First-principles data

Calculations on F2HfO6P2 [P-3m1] with DFT-HSE06 yield a calculated band gap of 6.73 eV.
With DFT-r2SCAN, we obtain for P3RhSi3 [R3m] an enthalpy of formation of -0.39 eV/atom.
Calculations on LaGa2Ge2 [P-3m1] with DFT-r2SCAN yield an enthalpy of formation of -0.49 eV/atom.
Calculations on Na3Nb5O10 [Amm2] with DFT-r2SCAN yield a mean atomic volume of 12.3 Å³ per atom.
With DFT-r2SCAN, we obtain for AgCsPtTe2 [P2/m] a bulk modulus K of 25 GPa.
With r2SCAN+rVV10, we obtain for I6TcV [R3] an enthalpy of formation of -0.48 eV/atom.
With DFT-r2SCAN, we obtain for SrCo2H6 [Fd-3m] a theoretical density of 4.87 g/cc, an energy above the convex hull of competing phases of 9 meV/atom, a cohesive energy Ec of 3.08 eV/atom and a density of states at the Fermi level of 0.21 per eV per atom.
Calculations on Cl4CsMn [R-3] with r2SCAN+U yield a magnetic moment per atom of 0.67 μ_B/atom.
Calculations on BaCo4S4 [I4/m] with DFT-r2SCAN yield a highest magnetic moment on any atom of 1.52 μB, a volume magnetization μ0M of 0.00 T, an abs(P(EF)) of 0.0 % and a lowest energy among non-FM spin configurations, referenced to FM of -82 meV per magnetic atom.
Calculations on Mn2O12Pb3Ru2 [P-4m2] with r2SCAN+rVV10 yield a highest magnetic moment on any atom of 2.24 μB, a volume magnetization μ0M of 0.01 T and an abs(P(EF)) of 23 %.
With DFT-r2SCAN, we obtain for LaNO2Tc [Pnma] an enthalpy of formation of -2.05 eV/atom.
Calculations on TcCl4 [P2/c] with r2SCAN+rVV10 yield an enthalpy of formation of -1.02 eV/atom.